DFT results

| formula | space group | case | method | remark | result | expt. |
|---|---|---|---|---|---|---|
| La2Sc | Cmcm | - | HISS | doubtful: it relaxed to a cell whose proportions differ from the given one's by over 8% | calculated bandgap 0.00 eV | - |
| Ca2RhAuN | P4/mmm | - | DFT (PBEsol) | - | softest optical mode frequency at q = 0 (negative if unstable) 35.25 1/cm; ρph(300 K) in the ab plane 24.36 μΩ·cm; ρph(300 K) along c 3.067 μΩ·cm; EPC constant λ 0.187; electron MFP at 300 K 18.70 nm | - |
| MgSrZnN2 | I4mm | - | HSE06 hybrid DFT | - | calculated bandgap 0.83 eV | - |
| NbRuIrCo | Pmmm | biaxially strained by +1.6% in the (001) plane | PBEsol+SOC | - | density of states N(E) averaged over approximately EF ± 0.2 eV 0.857 states/eV per atom; mean Fermi velocity ⟨vF⟩ 3.968 10⁵ m/s | - |
| Y2CoPdC | P4/mmm | - | rSCAN | - | cell volume per atom 17.6 Å^3/atom | - |
| YRuZn2 | I4/mmm | - | OFR2 | - | density of states N(E) averaged over approximately EF ± 0.2 eV 0.372 states/eV per atom; mean Fermi velocity ⟨vF⟩ 6.089 10⁵ m/s | - |
| NbPd3 | P63/mmc | - | WC | doubtful: it includes the strain energy of another functional's geometry | heat of formation -0.44 eV/atom | - |
| Fe2AlSi | P4/mmm | - | DFT (PBEsol) | - | bulk modulus K 227 GPa | - |
| Mn2STe | Pmn21 | at 1.5 GPa | HSE06 hybrid DFT | - | largest single-site spin moment (m_max) 4.541 μ_B | - |
| Cs4H3F | I4/mmm | - | WC | - | calculated bandgap 2.31 eV | - |
| PbB2HfSe6 | R-3 | - | DFT (PBEsol) | - | cell volume per atom 24.6 Å^3/atom | - |
| Ni4GeSi | P4/mmm | - | DFT-LDA | - | heat of formation -0.27 eV/atom | - |
| Ti5Pt3 | Im-3m | - | HSE12 | - | calculated bandgap 0.00 eV | - |
| Cu2Te2Se | R-3m | - | PET-MAD-S 1.6 (machine-learned potential) | - | shear modulus (VRH average) 7.24 GPa; aggregate Young's modulus Y (VRH) 20.93 GPa; Hill-averaged Poisson ratio 0.445; vL (polycrystal) 3.271 km/s; speed of sound (shear waves, polycrystal) 1.028 km/s; elastic Debye temperature θD 123.8 K | - |
| K2NbSbO6 | Fm-3m | - | vdW-DF3-opt1 | - | cell volume per atom 12.6 Å^3/atom | - |
| CuAu-I Ga0.5Al0.5As | - | biaxially strained by -1.5% in the (100) plane | optPBE-vdW | - | calculated smallest direct gap 0.816 eV | - |
| iron diboride | P6/mmm | - | DFT (PBEsol) | - | softest optical mode frequency at q = 0 (negative if unstable) 303.0 1/cm | - |
| Sc2InBN4 | Pm | - | SOGGA | - | softest optical mode frequency at q = 0 (negative if unstable) -529.9 1/cm | - |
| infinite-layer SrCuO2 | P4/mmm | under uniaxial strain of +2.25% in the [100] direction | HSE06 hybrid DFT | - | softest optical mode frequency at q = 0 (negative if unstable) 146.0 1/cm | - |
| BaSrZnF6 | Imm2 | - | DFT-LDA | - | heat of formation -3.66 eV/atom | - |
| Ba2InPO6 | Fm-3m | +2.25% equibiaxial strain in (001), other strain components zero | DFT-LDA | doubtful: the gap is so narrow that the bands may be crossed or inverted | calculated smallest direct gap 0.040 eV | - |
| stannite Cu2CdSiTe4 | I-42m | +3% biaxial strain in the (110) plane, other dimensions held | DFT (PBEsol) | doubtful: the gap is so narrow that the bands may be crossed or inverted | calculated smallest direct gap 0.101 eV | - |
| GeHfO3 | P21/m | - | r2SCAN meta-GGA | - | bulk modulus K 97 GPa | - |
| Mg2Pb4TeSSe4 | C2/m | - | r2SCAN meta-GGA | - | ⟨dNN⟩ (Pb site, 6-fold coordination) 3.078 Å | - |
| In2AlPSb2 | Cm | at 1 GPa | HSE06 hybrid DFT | without LO-TO splitting | highest-frequency Γ mode without LO–TO splitting 419 1/cm | - |
| YVO4 | I41/amd | - | r2SCAN meta-GGA | - | cell length a 7.131 Å; cell length c 6.296 Å; ρ_calc 4.229 g/cm3; average nearest-neighbor distance ⟨dNN⟩ 1.810 Å; minimum pair distance r_min around V sites 1.711 Å | a = 7.123, c = 6.292 Å (zircon type), density = 4.22 g/cm³ (298 K) |
| WHfVO6 | P312 | - | HSE06 hybrid DFT | not the ground state | net magnetic moment μ 0.33 μB per atom | - |
| MgYPdAg | F-43m | - | TM | - | density of states N(E) averaged over approximately EF ± 0.2 eV 0.658 states/eV per atom; mean Fermi velocity ⟨vF⟩ 5.930 10⁵ m/s | - |
| ZnTe | P63mc | at 1 GPa | RS-DDH | - | calculated smallest direct gap 2.196 eV | ZnTe (cubic, F-43m) at ambient pressure: band gap = 2.26 eV (300 K) |
| hafnium(IV) selenide | Pbca | - | DFT (PBEsol) | - | heat of formation -1.19 eV/atom | - |
| manganese thiochromite | P-1 | - | HSE06 hybrid DFT | doubtful | net magnetic moment μ 0.00 μB per atom | MnCr2S4 (spinel, Fd-3m): saturation moment per atom = 0.171 μB (1.5 K, extrapolated to zero field, magnetization) |
| ScZn2SbO6 | R3 | - | DFT (PBEsol) | - | cell volume per atom 11.1 Å^3/atom | - |